At the r²SCAN level, an extra Cl atom in amorphous Ti42C17N41 (mean over cells) (remark: not checked against measurements; the glass itself settled at a saddle, which makes this unsure; a site's energy may be too low, if the glass itself settled; a most stable site has a host atom moved to another place, and a lower one may have been missed; an unconverged hop may be higher; leaves out a cell with no converged saddle; a learned potential made the glass) shows a zero-point shift in the diffusion activation energy of 0.00 eV.

According to r²SCAN, Pt on Si's site in NiSi2 in Fm-3m (remark: not checked against measurements; may not be converged with the cell's size) has a defect formation energy of dissolved Pt, chemical potentials fixed by bulk Pt and bulk Si of -1.37 eV.

At the r²SCAN level, C on Si's site next to Ge on Si's site in β-Si3N4 in P63/m (net spin 0 μB at charge 0 and 1 μB at charge -1, in a metastable form at charge 0) (remark: this method missed its lab check) shows a (0/-) thermodynamic transition level above the valence band edge of 3.33 eV and a (0/-) thermodynamic transition level below the conduction band edge of 1.66 eV.

At the r²SCAN level, ZrSi2 in Cmcm, No. 63 (C49 structure, axes c < a < b, in tension along [010], other stresses relaxed) shows a length of the most stretched Zr–Si bond at 12.5% tensile strain of 3.204 angstrom, a length of the most stretched Zr–Si bond at 15% tensile strain of 3.264 angstrom, a length of the most stretched Zr–Si bond at 17.5% tensile strain of 3.333 angstrom, a length of the most stretched Zr–Si bond at 20% tensile strain of 3.419 angstrom and a length of the most stretched Zr–Si bond at 22.5% tensile strain of 3.508 angstrom.

According to r²SCAN, an O atom (bonded to 1 Ga and 2 Zn; 3.06 Å from the defect) at an O vacancy (charge 0; the missing O was bonded to 2 Ga and 1 Zn; nearest metals Ga at 1.3 Å, Ga at 1.5 Å, Zn at 2.6 Å, Zn at 3.1 Å and Zn at 3.1 Å) in amorphous Ga-Zn oxide (Ga:Zn = 1:5) (remark: not checked against measurements; a learned potential made the glass; with the core hole its sign may differ) has an O 1s BE shift (initial state only) vs. mean O BE of the defect-free film of -0.68 eV and an initial-state oxygen 1s core-electron binding energy minus that of the same atom without the defect of -0.15 eV.

According to HSE06, a near-interface Ga vacancy, Si3N4 on the polar faces of Al0.25Ga0.75N (5.8 Å into the Al0.25Ga0.75N from interface 1, the metal face, (0001), of Al0.25Ga0.75N against Si3N4, at a site bonded to 4 N) (remark: one site in one model; the defect moves or rebonds away from this site; this method missed its lab check; includes rebonding) has a mass-weighted structural difference between the equilibrium geometries in charge states +3 and 0 of 11.2 amu^½ Å.

According to rev-vdW-DF2, indiffusion of atomic fluorine at the aluminum/iridium-terminated IrAl(110) surface (the most weakly bound atom of an adsorbed layer of 5.9 F atoms/nm² (3 per cell), with the others left on the surface, from its most stable site on the surface to that up to 2.15 Å deep) (remark: not checked against measurements; a whole plane shifted sideways, so it may depend on the slab's size; the saddle leads to a state with another adatom moved) has an effective barrier for the overall process, ZPE not included of 4.95 eV, a zero-point energy (ZPE) contribution to the activation barrier of 0.01 eV and a pre-exponential factor at 300 °C of 3.3e+11 s⁻¹.

According to optB88-vdW on rev-vdW-DF2 geometries, an ordered monolayer of the thiol C12H26S (R-SH → RS* + H*, R = dodecyl, H* on a surface anion) on clean MgO(100) surface (4.55 molecules per nm², 2 per cell) (remark: not checked against measurements; protons moved, so the layer isn't quite the equation's product) has a monolayer formation energy per molecule from the uncoated substrate and the vapor (negative values favorable) of -1.93 eV.

According to rev-vdW-DF2, Si3H8* dissociation to SiH3SiH2SiH2* + H* over Si-terminated HfSi(210) (lattice constants b < c < a) (remark: this method missed its lab check; an adsorbate has partly split) has a barrier height from the adsorbed reactant to the transition state of 0.26 eV.

According to r²SCAN, a Zn atom (bonded to 4 O; 2.96 Å from the defect) at interstitial H (charge -1; as H on metal; nearest metals Ga at 1.6 Å, Ga at 2.7 Å, Zn at 2.7 Å, Zn at 3.0 Å and Zn at 3.3 Å) in amorphous phase of In-Ga-Zn-O with 1:2:1 cation stoichiometry (remark: not checked against measurements; a learned potential made the glass; usually not the lowest form at this charge; without the cell's charged background, about 0.2 eV higher per unit of positive charge; with the core hole its sign may differ) has a Zn 1s BE shift (initial state only) vs. mean Zn BE of the defect-free film of -0.08 eV and an initial-state zinc 1s core-electron binding energy minus that of the same atom without the defect of -0.21 eV.

At the r²SCAN level, Pca2_1 HfO2:(Al,Y) with 3.12% Al and 3.12% Y on the cation sublattice and 1.56% charge-compensating V_O on the O sublattice (stress-free, one quasi-random Hf30AlYO63 cell) (remark: not checked against measurements) shows a computed energy band gap (counting any defect levels) of 4.3 eV.

At the LAK on r²SCAN geometries level, an O atom (bonded to 2 In and 1 Ga at 1.85 to 2.16 Å) in amorphous phase of In-Ga-Zn-O with 2:1:2 cation stoichiometry (defect-free, quenched sample 6) (remark: such values missed their lab check; a learned potential made the glass) shows a ¹⁷O quadrupolar coupling constant C_Q of 4.18 MHz.

At the rev-vdW-DF2 level, an ordered monolayer of the thiol C11H24OS (R-SH → RS* + H*, R = 11-hydroxyundecyl, H* on a surface anion) on pristine (110) surface of rutile SnO2 (4.66 molecules per nm², 2 per cell) (remark: this kind of calculation missed its lab check; sensitive to the slab's thickness; such tilts were far too large) shows an average tail tilt angle from the surface normal of 31.5 °.

According to r²SCAN, decohesion between adjacent (111) planes in AlAs in F-43m, No. 216 (cut between atomic planes 2.46 Å apart, with Al outermost on one side and As on the other) has a rigid decohesion energy at an opening of 1.05 Å of 1.595 J m⁻², a rigid decohesion energy at an opening of 1.4 Å of 2.121 J m⁻², a rigid decohesion energy at an opening of 1.9 Å of 2.613 J m⁻², a rigid decohesion energy at an opening of 2.6 Å of 2.944 J m⁻² and a rigid decohesion energy at an opening of 3.6 Å of 3.096 J m⁻².

According to r²SCAN, a pair of substitutional manganese (replacing cobalt) and interstitial oxygen atoms in Co in Fm-3m, No. 225 (108-site supercell, 1.84 Å apart, sharing 3 host neighbours, O beside 3 Co) has a shortest O-Co interatomic distance of 1.80 angstrom.

According to TASK on r²SCAN geometries, Be-substituted GaAlAs2 (P-4m2, 12.5% of the Ga sublattice, dopant concentration 1.4×10²¹ cm⁻³) (ordered alloy, periodic array of neutral dopants, at the undoped r2SCAN lattice, no spin-orbit coupling) (remark: not checked against measurements) has a p/N_A of 1.

At the r²SCAN-D4/SMD//B3LYP-D4 level, the aqueous reaction of water with the SiO2 model cluster Si(OH)2F-OSiH3 that breaks the Si–O bond (4 further explicit waters, in pure water, associative path) (remark: this method missed its lab check; in ωB97M-V/SMD it lies below a neighboring minimum, so is no barrier from that side) shows a relative Gibbs energy of TS2 (hydrogen transfer, 25 °C, separated reactants as zero) of 28.2 kJ/mol.

At the LAK ΔSCF on r²SCAN geometries level, an O atom (of a hydroxyl; neighbours Zn at 2.01 Å (which has 4 O), In at 2.16 Å (5 O); H at 0.966 Å; 0.97 Å from the defect) at interstitial H (charge -1; as a hydroxyl; nearest metals Zn at 2.7 Å, In at 2.7 Å, In at 3.1 Å, Zn at 3.2 Å and Ga at 3.3 Å) in amorphous In-Ga-Zn oxide (In:Ga:Zn = 1:4:1) (remark: a learned potential made the glass; metals trap two of the electrons, and in HSE06 such forms are almost never as stable as charge +1; without the cell's charged background, about 0.2 eV higher per unit of positive charge) shows a ΔBE(O 1s) relative to the O mean in the defect-free film of 0.68 eV.

According to r²SCAN+rVV10, a single C atom on a pristine freestanding 1H-MoS2 monolayer (at the transition state for passing through) (remark: bonds of the sheet break open) has a wavenumber of the guest's highest vibration in the harmonic approximation (sheet immobilised) of 1036 1/cm, a 2nd highest harmonic vibrational frequency of the guest (sheet fixed) of 572 1/cm and a 3rd largest harmonic wavenumber of the guest, substrate held fixed, imaginary frequencies negative of -297 1/cm.

According to r²SCAN, the (Cu_i–C_O) defect complex in α-quartz SiO2 (net spin 1 μB at charge +2 and 2 μB at charge +1) (remark: may be a broken-symmetry spin state; the spin is unsure; such values missed their lab check) has a relaxation energy in charge state +2, from the equilibrium geometry of charge state +1 of 0.86 eV and a relaxation energy in charge state +1, from the equilibrium geometry of charge state +2 of 1.06 eV.

At the r²SCAN+rVV10 level, a C atom (in C2H5; bonded to 2 H and C, and to Al of the surface) of reacted ZnEt2 (split into C2H5Zn (on O) and C2H5 (on Al)) on pristine surface of amorphous Al2O3 (coverage 0.90 per nm²) (remark: one small patch, and a learned potential made the glass; other products may be lower) shows an internuclear distance of the carbon-hydrogen bond of 1.10 angstrom, a carbon–carbon bond length of 1.54 angstrom, a C–Al(surf) bond length of 1.98 angstrom and a z − z(top heavy atom of the adsorbate-free surface) of 1.6 angstrom.

At the PBEsol ΔSCF on r²SCAN geometries level, the (Vac_Al–Y_Al) defect complex in w-AlN (charge -3, atom: Y with 5 N at 2.08 to 2.48 Å, part of the defect) (remark: such values missed their lab check, which had only other elements) shows an Y 3d BE shift referenced to the yttrium-on-aluminum defect with charge 0 of -1.50 eV.

According to r²SCAN, a Ga atom (bonded to 5 O; to 4 O without the defect; 3.35 Å from the defect) at an O vacancy holding two H (charge 0; as two H on metals; the missing O was bonded to 1 Ga and 3 Zn; nearest metals Zn at 1.7 Å, Zn at 2.0 Å, Ga at 2.3 Å, Zn at 2.9 Å and Ga at 3.2 Å) in amorphous phase of In-Ga-Zn-O with 1:3:2 cation stoichiometry (remark: not checked against measurements; a learned potential made the glass; with the core hole its sign may differ) has a Ga 1s BE shift (initial state only) vs. mean Ga BE of the defect-free film of -0.08 eV and an initial-state gallium 1s core-electron binding energy minus that of the same atom without the defect of -0.13 eV.

According to DD-RSH-CAM, Sr on Ga's site in Ga7AlAs8 in F-43m (an ordered alloy, on the 24g site with 4 As neighbours at a mean 2.46 Å) (remark: may be too deep; unreliable, as a larger cell changes the relaxation energy greatly; this method missed its lab check on levels) has a reorganisation energy λ for electron capture by a centre of charge 0 of 0.27 eV and an avg. phonon energy (e⁻ capture at q = 0) of 16 meV.